First-principles data

Formula, Symmetry, Theory, Remark, Formation energy [eV/atom], experiment
FeSiO3, #51, r²SCAN+rVV10, -, -2.29, "FeSiO3 (ferrosilite, Pbca): formation enthalpy = -1194.4 kJ/mol (298.15 K)"
Sn3Ge3Se5Te, #156, MACE-MPA-0 (machine-learned potential), -, -0.30, -
Pb5S2I6, #12, SCAN, doubtful: it includes the strain energy of another functional's geometry, -0.79, -
Sc2AsSb, #227, revTPSS, doubtful: it includes the strain energy of another functional's geometry, -1.23, -